First-principles data

formula & space group & functional & formation energy [eV/atom] \\
\hline
Sc2OCl2 & P-3m1 & r2SCAN+rVV10 & -2.6 \\
vanadium antimonate (VSbO$_4$) & #9 & DFT-r2SCAN & -2.0 \\
BaPtI$_6$ (barium platinum iodide) & #15 & r2SCAN+rVV10 & -0.9 \\
Cs$_2$TeI$_4$ & #123 & r2SCAN+rVV10 & -1.1 \\